DFT (r2SCAN) run on gamma-TiCu (P4/nmm), (100) surface, ending in TiCu over TiCu finished: outward relaxation of surface Ti atoms relative to the slab center = -0.08 Å, outward relaxation of surface Cu atoms relative to the slab center = -0.09 Å
DFT (r2SCAN) run on Pr2Mn3Sb4S12 (P-1), (-131) surface, ending in S over PrSb finished: outward relaxation of surface S atoms relative to the slab center = 0.05 Å
DFT (r2SCAN) run on MgH₄C₄O₆(111) surface (C2/c), terminated by half a plane of H, with O beneath finished: outward relaxation of surface H atoms relative to the slab center = -0.35 Å
DFT (r2SCAN) run on Ba₃Sn₂O₇(100) surface (I4/mmm), Ba₃Sn₂O₇-terminated, with Ba₃Sn₂O₇ beneath finished: outward relaxation of surface Ba atoms relative to the slab center = -0.12 Å, outward relaxation of surface Sn atoms relative to the slab center = -0.07 Å
r²SCAN+U run on double perovskite Ba₂CoWO₆(100) surface, terminated by half a plane of Ba, with O beneath finished: outward relaxation of surface Ba atoms relative to the slab center = -0.24 Å
DFT (r2SCAN) run on LaGaOS₂(011) surface (Pbcm), GaS-terminated, with La beneath finished: outward relaxation of surface S atoms relative to the slab center = -0.07 Å, outward relaxation of surface Ga atoms relative to the slab center = -0.72 Å
DFT (r2SCAN) run on PrMn₂Si₂(001) surface (I4/mmm), terminated by half a plane of Pr, with Si beneath finished: outward relaxation of surface Pr atoms relative to the slab center = -0.21 Å
r²SCAN+rVV10 run on Ba₄Si₃Br₂(010) surface (P2₁/c), Ba-terminated, with Ba and Ba beneath finished: outward relaxation of surface Ba atoms relative to the slab center = -0.12 Å
DFT (r2SCAN) run on D019 Mg₃Sn(101̄1) surface, MgSn-terminated, with 2 Mg beneath finished: outward relaxation of surface Sn atoms relative to the slab center = -0.18 Å, outward relaxation of surface Mg atoms relative to the slab center = -0.10 Å
DFT (r2SCAN) run on YbNi (Pnma), (210) surface, ending in Ni over Yb finished: outward relaxation of surface Ni atoms relative to the slab center = -0.32 Å
DFT (r2SCAN) run on Hf₅Si₄(110) surface (P4₁2₁2), Hf₅Si₄-terminated, with 2 Si beneath finished: outward relaxation of surface Si atoms relative to the slab center = 0.12 Å
r²SCAN+U run on Co(BF₄)F(110) surface (C2/c), F-terminated, with BF beneath finished: outward relaxation of surface F atoms relative to the slab center = -0.01 Å
r²SCAN+rVV10 run on bismuth oxyselenide(111̄) surface (C2/c), Se-terminated, with BiO beneath finished: outward relaxation of surface Se atoms relative to the slab center = -0.05 Å
DFT (r2SCAN) run on CaIr₂B₂(111) surface (Fddd), Ca-terminated, with B beneath finished: outward relaxation of surface Ca atoms relative to the slab center = -0.04 Å
DFT (r2SCAN) run on L21 Ru₂TiSn(100) surface, terminated by half a plane of Ru, with TiSn beneath finished: outward relaxation of surface Ru atoms relative to the slab center = -0.27 Å
DFT (r2SCAN) run on sodium dichromate(VI) (P1̄), (011) surface plane, O-terminated, with O and 2 O beneath finished: outward relaxation of surface O atoms relative to the slab center = 0.08 Å
DFT (r2SCAN) run on dipotassium dimolybdate(100) surface (P1̄), O-terminated, with O beneath finished: outward relaxation of surface O atoms relative to the slab center = -0.02 Å
DFT (r2SCAN) run on YP3O9 (P21/m), (10-1) surface, ending in 2 O over 2 O (out of P2O2), O, 2 P (out of P2O2), PO, 2 O and 2 O finished: outward relaxation of surface O atoms relative to the slab center = 0.15 Å
DFT (r2SCAN) run on Na3AlH6 (P21/c), (10-1) surface, ending in H over H finished: outward relaxation of surface H atoms relative to the slab center = -0.21 Å
r²SCAN+U run on Mg₅NiO₆(111) surface (C2/m), Mg₂O₂-terminated, with MgNiO₂ beneath finished: outward relaxation of surface O atoms relative to the slab center = 0.01 Å, outward relaxation of surface Mg atoms relative to the slab center = -0.07 Å
r²SCAN+rVV10 run on SrCa4Se5 (C2/m), (31-2) surface, ending in SrCa4Se5 over SrCa4Se5 finished: outward relaxation of surface Se atoms relative to the slab center = 0.04 Å, outward relaxation of surface Ca atoms relative to the slab center = -0.11 Å, outward relaxation of surface Sr atoms relative to the slab center = 0.05 Å
r²SCAN+rVV10 run on CsDyCdTe₃(011) surface (Cmcm), Cd-terminated, with Te beneath finished: outward relaxation of surface Cd atoms relative to the slab center = -0.30 Å
r²SCAN+rVV10 run on GaAlSe₃(010) surface (Cc), terminated by half a plane of Ga₂Se₂, with AlSe₂ beneath finished: outward relaxation of surface Se atoms relative to the slab center = -0.15 Å, outward relaxation of surface Ga atoms relative to the slab center = -1.14 Å
DFT (r2SCAN) run on LaIr2GaP (P4/nmm), (100) surface, ending in LaIr2GaP over LaIr2GaP finished: outward relaxation of surface La atoms relative to the slab center = 0.00 Å, outward relaxation of surface Ga atoms relative to the slab center = 0.18 Å, outward relaxation of surface P atoms relative to the slab center = 0.04 Å
DFT (r2SCAN) run on Na₂GeTeO₆(0001) surface (P3̄1c), Na-terminated, with 3 O beneath finished: outward relaxation of surface Na atoms relative to the slab center = -0.25 Å
r²SCAN+rVV10 run on Y₂GaTe(010) surface (Cmcm), Te-terminated, with Y beneath finished: outward relaxation of surface Te atoms relative to the slab center = 0.10 Å
DFT (r2SCAN) run on Zn₂Ge₃O₈(100) surface (C2/m), Zn-terminated, with 4 O beneath finished: outward relaxation of surface Zn atoms relative to the slab center = -0.59 Å
DFT (r2SCAN) run on Zr₅Sn₃N(101̄0) surface (P6₃/mcm), Sn-terminated, with Zr beneath finished: outward relaxation of surface Sn atoms relative to the slab center = 0.04 Å
DFT (r2SCAN) run on dysprosium monoselenide(110) surface (Fm3̄m), DySe-terminated, with DySe beneath finished: outward relaxation of surface Dy atoms relative to the slab center = -0.23 Å, outward relaxation of surface Se atoms relative to the slab center = 0.12 Å
r²SCAN+rVV10 run on BaAgAuBi₂(100) surface (P2₁/m), Au-terminated, with Ba beneath finished: outward relaxation of surface Au atoms relative to the slab center = -0.41 Å
DFT (r2SCAN) run on WMoO4 (P-1), (001) surface, ending in O over O and Mo finished: outward relaxation of surface O atoms relative to the slab center = -0.12 Å
DFT (r2SCAN) run on Sc₆IrO₁₂(0001) surface (R3̄), terminated by 3 O, with 3 O and 3 Sc beneath finished: outward relaxation of surface O atoms relative to the slab center = -0.10 Å